formula, space group, system, theory, remark, result
TiN, Fm-3m, "P trapped at a vacancy of Ti, P next to 3 N", DFT-r2SCAN, "not checked against measurements; the small cell strains the interstitial, raising its energy", "ZPE-uncorrected E_bind(P_i–vacancy) with attraction taken as positive 5.09 eV; Eb of interstitial P to the vacancy (with ZPE, Eb > 0 for attraction) 5.11 eV"
titanium aluminum carbide Ti₂AlC, No. 194, "V_Ti–P complex, P coordinated by 5 Ti and 7 Al, one Al displaced from its lattice site onto the Ti sublattice", RPBE on rescaled r2SCAN geometries, "not checked against measurements; the lone vacancy reconstructs, with one Al atom moved from its own site to a site of Ti", "ZPE-uncorrected E_bind(P_i–vacancy) with attraction taken as positive 2.70 eV; trapping energy of interstitial phosphorus at the vacancy (positive if trapping is favourable, including r2SCAN zero-point energy) 2.73 eV"
rhodium silicide RhSi, No. 62, "V_Rh–P complex, P coordinated by 5 Rh and 3 Si, one Si displaced from its lattice site onto the Rh sublattice", RPBE on rescaled r2SCAN geometries, "not checked against measurements; the lowest interstitial has a host atom off its site, which may take a high barrier to reach; in the undisturbed crystal it would dissolve less, bind to vacancies more strongly and perhaps move faster", "ZPE-uncorrected E_bind(P_i–vacancy) with attraction taken as positive 2.34 eV; trapping energy of interstitial phosphorus at the vacancy (positive if trapping is favourable, including r2SCAN zero-point energy) 2.34 eV"
TiSi2, Cmcm, "P trapped at a vacancy of Ti, P next to 8 Si", PBEsol on rescaled r2SCAN geometries, "not checked against measurements; the lowest interstitial has a host atom off its site, which may take a high barrier to reach; in the undisturbed crystal it would dissolve less, bind to vacancies more strongly and perhaps move faster", "ZPE-uncorrected E_bind(P_i–vacancy) with attraction taken as positive 3.03 eV; trapping energy of interstitial phosphorus at the vacancy (positive if trapping is favourable, including r2SCAN zero-point energy) 3.03 eV"